Calculated properties

Calculations on AgCu5Zn4 (P4/mmm, tetragonal) with BLYP (remark: doubtful) yield a density of states within about 0.4 eV of the Fermi level of 0.237 states/eV per atom.
Calculations on V_C^{0} in Hf2Nb2CN3 (P2/m, monoclinic) (32-atom cell) with HSE06 hybrid DFT yield a density of states within about 0.4 eV of the Fermi level of 0.306 states/eV per atom.
Calculations on Pb substituting for Al in FeAlSi (I4mm) (1 in 9) with HSE06 hybrid DFT yield a density of states within about 0.4 eV of the Fermi level of 0.112 states/eV per atom, a spin polarisation near the Fermi level of 95.60 %, a net spin moment of the cell of 10 μB and a largest spin moment on one atom of 1.760 μB.
Calculations on W substituting for Al in B2 NiAl (Pm-3m) (1 in 16) with DFT-LDA yield a density of states within about 0.4 eV of the Fermi level of 0.522 states/eV per atom.
Calculations on Ta4CuTe4Se4 (I-4m2, tetragonal) with optB88-vdW yield a density of states within about 0.4 eV of the Fermi level of 0.663 states/eV per atom.
With HISS, we obtain for Sc4CSb2 (I4/mmm, tetragonal) a density of states within about 0.4 eV of the Fermi level of 0.636 states/eV per atom.
With r2SCAN+D3(BJ), we obtain for In15GeN12As4 (Fmm2, orthorhombic) a density of states within about 0.4 eV of the Fermi level of 0.076 states/eV per atom.
Calculations on Y3Au4Si4 (Immm) with r2SCAN+SOC yield a density of states within about 0.4 eV of the Fermi level of 0.330 states/eV per atom.